[DFT-r2SCAN] SnCd8Cs3 (space group I-4m2): energy of formation = -0.11 eV/atom